Task: estimate the RPBE result for RuSn<sub>2</sub> [P4<sub>2</sub>/mnm].
Answer: lowest zone-centre optic mode frequency (negative when imaginary) 42.64 cm^-1

Q: What does PBEsol give for Fe<sub>7</sub>Co [P2/m] (-3% axial strain along [010] at fixed cross-section)?
A: The net magnetic moment μ is 2.14 Bohr magnetons per atom.

Q: What does r2SCAN+D3(BJ) give for SnPtS2Se2 [P3m1] (+2.4% uniaxial strain along [1-100], other dimensions held)?
A: The computed direct gap E<sub>g</sub>,dir is 1.315 eV.

Q: What does rSCAN give for GeGa<sub>2</sub>Te<sub>4</sub> [R-3m] (under 1.5 GPa pressure)?
A: The computed VBM–CBM gap is 0.00 eV.

Q: What does PBEsol give for HfTiO<sub>4</sub> [P2/c]?
A: The average volume per atom is 12.6 Å3/atom.

Task: estimate the PBE result for BaSrTi2O6 [P4/mmm].
Answer: formation enthalpy -3.34 eV atom⁻¹

Task: estimate the PBEsol+SOC result for BeSe [F-43m] (lattice fixed to that of BeS).
Answer: computed VBM–CBM gap 1.87 eV
When unstrained BeSe (adamantine, F-43m) is measured, the band gap is 4.3 eV (300 K).

Q: What does MACE-MPA-0 (machine-learned potential) give for Co<sub>2</sub>Ga [Cmmm]?
A: The average volume per atom is 12.1 Å3/atom.

Task: estimate the PBEsol result for CuAlC<sub>2</sub>O<sub>6</sub> [R-3].
Answer: average volume per atom 9.0 Å3/atom

Task: estimate the PBEsol result for RhPtCd<sub>4</sub> [I4/mmm] (remark: doubtful: the k-mesh, or the interpolation on it, may be too coarse).
Answer: mean density of states in a window of roughly ±0.2 eV centred on E<sub>F</sub> 0.350 states/eV per atom

Q: What does GFN1-xTB (tight binding) give for InGa<sub>2</sub>Al<sub>2</sub>As<sub>5</sub> [I-4m2] (ε<sub>biax</sub> = +2% in the (001) plane)?
A: The average volume per atom is 23.7 Å3/atom.

Q: What does PBEsol give for beta-Si3N4 [P63/m] (+1.2% biaxial strain in the (0001) plane)?
A: The strain energy is 5.084 meV/atom and the half-trace of the in-plane stress tensor (compression negative) is 6.437 GPa.

Task: estimate the r2SCAN result for α-LiAlO<sub>2</sub> (under uniaxial strain of -0.5% in the [0001] direction) (remark: without LO-TO splitting).
Answer: ω<sub>max</sub>(Γ) 733 cm^-1

Q: What does r2SCAN give for V<sub>4</sub>Ni<sub>4</sub>SnSi<sub>3</sub> [P-43m] (remark: doubtful: it includes the strain energy of another functional's geometry)?
A: The formation enthalpy is -0.29 eV atom⁻¹.

Q: What does PBE give for Sr2MgWO6 [I4/m] (-3% biaxial strain in the (001) plane) (remark: doubtful)?
A: The electron effective mass m* is 1.32 m_e.

Task: estimate the r2SCAN result for LaYRu6Sn4 [P6/mmm].
Answer: computed VBM–CBM gap 0.00 eV

Q: What does PET-OMat-S (machine-learned potential) give for Sc3InGaN5 [Cm]?
A: The average volume per atom is 11.5 Å3/atom.

Task: estimate the PBEsol result for a sheet of GeBiSbSe4.
Answer: computed VBM–CBM gap 0.00 eV

Task: estimate the r2SCAN result for TiAl [R-3m].
Answer: formation enthalpy -0.20 eV atom⁻¹
In experiments on TiAl (P4/mmm), the formation enthalpy is -75 kJ/mol.

Q: What does r2SCAN give for Ta<sub>2</sub>O<sub>5</sub> [Pmm2]?
A: The electron effective mass m* is 0.59 m_e.

Q: What does PBE give for In<sub>2</sub>Al<sub>2</sub>N<sub>3</sub>P [Pmm2] (remark: doubtful: it includes the strain energy of another functional's geometry)?
A: The formation enthalpy is -0.39 eV atom⁻¹.

Task: estimate the PET-MAD-S 1.6 (machine-learned potential) result for SrPd<sub>2</sub>As<sub>2</sub> [I4/mmm] (remark: without LO-TO splitting).
Answer: ω<sub>max</sub>(Γ) 192 cm^-1

Q: What does PBE+D3 give for GaAl6NAs6 [Imm2]?
A: The electron effective mass m* is 0.11 m_e.

Task: estimate the PBEsol result for Sc<sub>3</sub>AlN<sub>4</sub> [Cmmm].
Answer: average volume per atom 10.5 Å3/atom